w-AlN, pair made of hafnium substituting for aluminum and lithium substituting for aluminum (Hf_Al–Li_Al), charge 0, spin 1/2, about C1 symmetry, nucleus: Al with 4 N at 1.87 to 1.89 Å, 1.89 Å from the atom with the most spin, the lower in isotropic coupling's size of 2 such by PBEsol on HSE06 geometries (remark: the isotropic part lacks core polarization) → isotropic ²⁷Al hyperfine coupling a -21.5 MHz, axial ²⁷Al hyperfine coupling b (A∥ = a + 2b) 0.86 MHz
alpha-Al2O3, pair made of calcium substituting for aluminum and fluorine substituting for oxygen (Ca_Al–F_O), charge +1, spin 1/2, about C1 symmetry, nucleus: Al with 6 O at 1.85 to 1.97 Å, 1.87 Å from the atom with the most spin by HSE06 (remark: the isotropic part lacks core polarization) → isotropic ²⁷Al hyperfine coupling a -11.8 MHz, axial ²⁷Al hyperfine coupling b (A∥ = a + 2b) 0.76 MHz